Calculated properties

Ac1 Cd2 F8 K1 (I-4m2, No. 119) by DFT-r2SCAN -> electron mass (in the ab plane) 0.54 m_e, electron mass (along c) 0.52 m_e
Au1 Ga2 Ti1 (P4/mmm, No. 123) by DFT-r2SCAN -> nearest neighbours (Au–Ga) 2.80 Å, nearest neighbours (Ti–Ga) 2.80 Å
Ag2 Au1 Pd1 (I4/mmm, No. 139) by DFT-r2SCAN -> states at Fermi level with spin-orbit coupling 0.29 per eV per atom
CrFeRuGe (F-43m) by DFT-r2SCAN -> states at the Fermi level 0.083 per eV per atom
C3 Ge3 Ta2 Zr4 (C2/c, No. 15) by DFT-r2SCAN -> band centre from the Fermi level (filled shells, Ge 4p) -3.27 eV, electrons per atom (filled shells, C 2p) 3.3, band centre from the Fermi level (filled shells, C 2p) -4.08 eV
Cu1 Ni7 Rh2 (P-1, No. 2) by DFT-r2SCAN -> volume 11.4 Å³ per atom
WTcIr2 (Cmcm) by DFT-r2SCAN -> permittivity at 633 nm (ε1) 18, permittivity at 633 nm (ε2) 30
Ag2 Ca1 Si1 Te4 (I-42m, No. 121) by r2SCAN+rVV10 -> formation energy -0.46 eV per atom
K2 Li2 Pa1 Se4 (C2/m, No. 12) by r2SCAN+rVV10 -> elastic constant (C44) 9.6 GPa, elastic constant (C55) 14.9 GPa, elastic constant (C66) 23.9 GPa, elastic constant (C15) 1.3 GPa, elastic constant (C25) -0.8 GPa, elastic constant (C35) 1.4 GPa
B4 Fe4 Rh1 Y2 (Fmmm, No. 69) by DFT-r2SCAN -> mean Bader basin volume (Y) 14.2 Å³, mean Bader basin volume (Fe) 11.8 Å³, mean Bader basin volume (Rh) 18.1 Å³, mean Bader basin volume (B) 10.0 Å³
Cu2 Ge2 La1 Mg2 (R-3m, No. 166) by DFT-r2SCAN -> nearest neighbours (Cu–Ge) 2.48 Å, nearest neighbours (Mg–Cu) 2.71 Å, nearest neighbours (La–Ge) 3.20 Å
Ga1 Mo4 S4 Se4 (F-43m, No. 216) by DFT-HSE06 -> sizes of the largest moments within atomic spheres (Mo) 0.20 μB